DFT results

Compound & Space group & System & Method & Work function [eV] \\
\hline
MgGa2 & I4/mmm & (110) surface, 8.6 Å film & DFT-PBEsol & 3.86 \\